| compound | case | method | remark | result |
|---|---|---|---|---|
| 2H-molybdenum(IV) sulfide | C–P complex (C_S–P_S), 2H polytype, at the measured lattice, charge -1, atom: C with 3 Mo at 2.01 Å and 1 P at 2.10 Å, part of the defect | r²SCAN | - | QTAIM atomic charge of C in the ground state -0.98 e |
| β-Si3N4(0001) with 6.0 NH2 and 6.0 NH per nm² | reaction N-Si(SiCl3)(NH2)2* + NH3 → N-Si(NH2)3* + SiHCl3 (co-reactant's ligand exchange; following N-H* + Si2Cl6 → N-Si(SiCl3)Cl2* + HCl and then N-Si(SiCl3)Cl2* + NH3 → N-Si(SiCl3)Cl(NH2)* + HCl and then N-Si(SiCl3)Cl(NH2)* + NH3 → N-Si(SiCl3)(NH2)2* + HCl; the grafted Si is bonded to one NH of the surface; SiCl3 = trichlorosilyl), 1.50 nm² cell | transition-state theory on rev-vdW-DF2//r2SCAN+rVV10 | r2SCAN+rVV10 missed its lab check on barriers | log10(k/s⁻¹) from the adsorbed state at 300 °C 5.5; log10(k/s⁻¹) from the adsorbed state at 400 °C 6.3 |
| amorphous Ga-Zn oxide (Ga:Zn = 2:1) | Zn atom (with a share of the trapped electrons; neighbours O at 1.98, 2.05 and 2.15 Å; nearest metal Zn at 2.45 Å; 4.13 Å from the defect) at interstitial H (charge -1; as a hydroxyl; nearest metals Zn at 2.3 Å, Ga at 2.4 Å, Ga at 2.5 Å, Zn at 2.6 Å and Ga at 3.3 Å) | HSE06 on r2SCAN geometries | such values missed their lab check; a learned potential made the glass; it may ionize in a larger cell; metals trap two of the electrons | ⁶⁷Zn quadrupole coupling C_Q (eQV_zz/h) 18.9 MHz; quadrupolar asymmetry 0.73 |
| Si(110) with adsorbed H covering the rest of the surface | band of the Si-H stretch of SiH bonded to three Si (2 modes per cell) beside the reacting site before the step AsH3(g) → AsH2* + H* (at two bonded surface atoms (bare Si and bare Si)), 1.3 nm² surface cell | GGA-PBEsol | - | average length of the bonds undergoing the stretching vibration 1.509 Å |
| otherwise clean GaSb(110) | reaction PH3(g) + CH3* → PH2* + CH4(g) (exchange with a surface group; the molecule's H atom bonds to the surface group's C atom, and the rest of the molecule stays on the surface) at a surface Ga atom, a neighbouring Sb bears H, 1.58 nm² cell | rev-vdW-DF2//r2SCAN+rVV10 | not checked against measurements | activation energy from the adsorbed state 1.20 eV; ΔETS with reactants at infinite separation as reference 0.52 eV; Eb,rev referenced to the adsorbed products 1.43 eV |
| amorphous Ga-Zn-O with Ga:Zn = 5:1 | O atom (neighbours Ga at 1.89 Å (which has 5 O), Ga at 1.92 Å (5 O), Ga at 2.04 Å (5 O)), undefected host, quenched structure no. 7, broadening width 1 eV, energies corrected to reproduce the experimental peak in ZnO | LAK with a full core hole on r2SCAN geometries | such values missed their lab check; a learned potential made the glass | oxygen K-edge photoabsorption onset (defined by σ reaching 0.25 Mb) 532.06 eV; center of gravity of the O K-edge absorption from 528 to 548 eV 538.83 eV; E_peak (O K-edge XAS, peak 1 of 3) 534.0 eV; O K-edge photoabsorption peak location (no. 2 of 3) 538.2 eV; oxygen K-edge NEXAFS peak position (3rd peak out of 3) 541.6 eV |
| rearranged form of bare monoclinic HfO2(001), then modified (O replaced by 2 F: 11.4 per nm²) | recoil ejection of HfF4 from the surface, kick along the outward normal to the group HfF4 as a whole with ligands that it shared with its neighbours, which has 2 Hf-O, 1 Hf-F and 4 F-Hf bonds to the surface and whose Hf lies 1.22 Å below the highest atom, 1.06 nm² cell at 0 K, one trajectory after a recoil of 19.1 eV | r2SCAN molecular dynamics | may be off, as the trajectory didn't conserve energy well | local moment μ(HfF4) (within atomic spheres, t = 134.59 fs) 0.00 μ_B; local moment μ(HfF4) (within atomic spheres, t = 164.08 fs) 0.00 μ_B; local moment μ(HfF4) (within atomic spheres, t = 195.78 fs) 0.00 μ_B; local moment μ(HfF4) (within atomic spheres, t = 235.88 fs) 0.00 μ_B; local moment μ(HfF4) (within atomic spheres, t = 275.18 fs) 0.00 μ_B; local moment μ(HfF4) (within atomic spheres, t = 316.13 fs) 0.00 μ_B |
| SiO2/Si0.75Ge0.25(001) strained to Si | Si dangling bond (backed by two Si and one Ge, a centre of the Pb family) with Sb in place of the Si near the interface, Si0.75Ge0.25 side of interface 1, d = 0.9 Å | HISS | one site in one model; shallow levels aren't counted | thermodynamically stable charge state for all Fermi levels in the Si0.75Ge0.25 gap 0.00 e |
| aqueous-phase reaction of HF2⁻ with SiF3-SiH2OH (Si cluster model) that breaks the Si-Si bond | extra explicit waters: 3, etchant: 1 M, mechanism: associative | LC-ωPBE-D3(BJ)/SMD//B3LYP-D4 | this method missed its lab check | Gibbs free energy change ΔG from the free reactants to the 3rd intermediate (bond broken, central atom bearing a new group) at 25 °C 43.7 kJ mol⁻¹; G_rel (TS4, Si-O formation, 25 °C, zero at separated reactants) 54.5 kJ mol⁻¹; Gibbs energy of I4 with respect to the separated reactants at 25 °C, broken-bond species with a new group on the centre 28.9 kJ mol⁻¹; ΔG(TS5) vs. separated reactants (3 H transfers, 25 °C) 35.3 kJ mol⁻¹; Gibbs free energy of the product complex relative to the separated reactants at 25 °C -158.8 kJ mol⁻¹ |
| a Ge dangling bond (backed by three Ge) near the interface of SiO2 on Ge(001) | 1.1 Å into the Ge from interface 2, total charge +1, reaction: Ge-H → bare Ge + H in a nearby bond | HISS | one path at one site in one model; a carrier stays in the bands, so the reacting atoms have another charge; not checked against measurements | ETS − EIS 2.26 eV |
| C on Si's site near the interface of Al2O3 on 4H-SiC(0001) | 1.0 Å into the 4H-SiC from interface 1, the Si face, (0001), of 4H-SiC against Al2O3, at a site bonded to 3 C + 1 O | HSE | one site in one model; includes a wider rearrangement of the stack; this method missed its lab check | effective correlation energy U_eff at charge state +1 -0.44 eV; effective correlation energy U_eff at charge state 0 3.94 eV |
| MgZnO2 (Pmc21) with 6.25% of the Mg sites occupied by Al (1.3×10²¹ cm⁻³) | ordered alloy, periodically repeated neutral dopants, lattice constants fixed at the undoped r2SCAN values | r²SCAN | not checked against measurements | Δ(EF − E_CBM) on switching on spin-orbit coupling for the pristine host in the rigid-band approximation (RBA) at the same n-type carrier density 0.000 eV |
| clean Ge(100)-p(2×2) with buckled dimers | Al atom (in AlCl2; bonded to 2 Cl, and to 2 Ge of the surface) of the adsorbed product of the step AlCl3 → AlCl2* + Cl*, adsorbed at an areal density of 0.78/nm² | r2SCAN on r2SCAN+rVV10 geometries | the product may have lower forms | atoms-in-molecules (AIM) charge on Al in the ground state 2.15 e; Bader atomic charge q(Al) in the core-hole final state, hole charge counted 1.50 e; Bader electron gain ΔN of the adsorbate in response to core ionization (overestimates the transferred charge) 1.27 |
| gaseous GeMe4 | name: tetramethylgermane | binary-encounter-Bethe (BEB) theory on G0W0 levels//ωB97X-D3(BJ) | this method missed its lab check | peak value of the total electron ionisation cross-section Q_ion 16.8 Å² |
| one adsorbed tungsten atom at a step with a triangular microfacet (B type) on the (0001) surface of osmium | - | transition-state theory on PBEsol with r2SCAN+rVV10's prefactor | the same calculation in r2SCAN+rVV10 missed its lab check on barriers | jump rate per path over the step edge to the lower terrace at 25 °C 4.3e-06 s⁻¹; jump rate per path over the step edge to the lower terrace at 100 °C 0.016 s⁻¹; jump rate per path over the step edge to the lower terrace at 250 °C 200 s⁻¹; jump rate per path over the step edge to the lower terrace at 400 °C 36000 s⁻¹ |
| nitrogen vacancy with an added fluorine atom near the interface of Si3N4 deposited on the polar faces of Al0.25Ga0.75N | within Al0.25Ga0.75N at 3.9 Å from interface 1, formed by Si3N4 and the metal-polar (0001) surface of Al0.25Ga0.75N | HSE | one site in one model; not checked against measurements | ΔE(passivation) with F2 molecules as the source or sink of atoms, for εF at midgap in Al0.25Ga0.75N (negative values exothermic) -4.15 eV; passivation energy ΔE_pass with HF as precursor and 1/2 H2 as by-product (negative = exothermic), EF at midgap of Al0.25Ga0.75N -1.25 eV |